DFT results

compound  symmetry  theory  result
Ho3Cu4Sn4  Immm  DFT (r2SCAN)  wavelength of the reflectance dip 600 nm; reflectivity at the dip 45 %
SrB2O4  Cccm  DFT (r2SCAN)  NN B–O separation 1.47 Å; NN Sr–O separation 2.61 Å
Bi2Se2S  R3m  r²SCAN+rVV10  pressure derivative of the band gap -139 meV/GPa; calculated slope of E_g versus the natural logarithm of volume 4.27 eV; calculated slope of the minimum direct gap vs. ln(V/V_0) 4.27 eV; bulk modulus (K) 30.7 GPa
Ba2Pd4InGe  P-3m1  DFT (r2SCAN)  free-carrier plasma energy without interband screening 4.77 eV; minimum unscreened plasma energy over polarizations 1.02 eV; lowest-energy plasmon 9.29 eV; localized surface plasmon resonance quality factor −ε_1/ε_2 at 633 nm 0.24; solar-weighted absorptance of an optically thick sample 41 %; T_lum (film thickness 10 nm) 45 %
Ba3Au2As4  C2/m  r²SCAN+rVV10  formation enthalpy -1.00 eV per atom
Co5Ni3  I-4m2  DFT (r2SCAN)  density of states at the Fermi level 0.73 per eV per atom
TaS2  R-3m  r²SCAN+rVV10  single-crystal elastic constant C11 177 GPa; single-crystal elastic constant C12 39.4 GPa; single-crystal elastic constant C13 10.4 GPa; single-crystal elastic constant C33 50.6 GPa; single-crystal elastic constant C44 7.7 GPa; single-crystal elastic constant C14 -0.5 GPa
CuRh2O4  I4_1/amd  DFT (r2SCAN)  CIELAB lightness L* 61; CIELAB red-green coordinate a* 1; b* value -1; C*_ab 1
Sr2MnIr3Ge4  P-4m2  DFT (r2SCAN)  partial DOS of Sr 4d states at E_F per eV and Sr atom 0.39; partial DOS of Mn 3d states at E_F per eV and Mn atom 0.54; partial DOS of Ir 5d states at E_F per eV and Ir atom 0.66; partial DOS of Ge 4s states at E_F per eV and Ge atom 0.048; partial DOS of Ge 4p states at E_F per eV and Ge atom 0.41
C18H16  C2/c  r²SCAN+rVV10  m_e* 2.70 m0
C22H26CdN8O6  P-1  r²SCAN+rVV10  single-crystal elastic constant C44 8.1 GPa; single-crystal elastic constant C55 10.0 GPa; single-crystal elastic constant C66 3.7 GPa; single-crystal elastic constant C14 -4.0 GPa; single-crystal elastic constant C15 1.0 GPa; single-crystal elastic constant C16 -1.4 GPa
MgIr4Si6  I-42m  DFT (r2SCAN)  V/N 15.9 Å3/atom
C9H7AgBF4N7  P2_1/m  r²SCAN+rVV10  m_e* 4.40 m0
Sc2GeAt2  R-3m  r²SCAN+rVV10  m_h (∥ ab) 0.34 m0; hole eff. mass (c direction) 4.2 m0
SrLaGe2  Pmc21  DFT (r2SCAN)  V/N 27.7 Å3/atom
Ni2InGe  P2_1/m  DFT (r2SCAN)  density of states at the Fermi level 0.39 per eV per atom